Simulation summary

## isolated slab with 8 metal-atom layers built from bulk ferroelectric Pca21 HfO₂ in the (011) orientation, polar axis c, at +1.5% biaxial strain, bare
r2SCAN+rVV10 results
remark: not checked against measurements; includes the effect of the field from its faces' net charge; it may have no barrier to the lower form; only metastable
excess stress per surface in the direction of the 5.30 Å cell edge (positive values tensile): -3.03 N/m
excess stress per surface transverse to the 5.30 Å cell edge (positive values tensile): 2.20 N/m
magnitude of the excess shear stress per face along the 5.30 Å cell edge: 2.28 N/m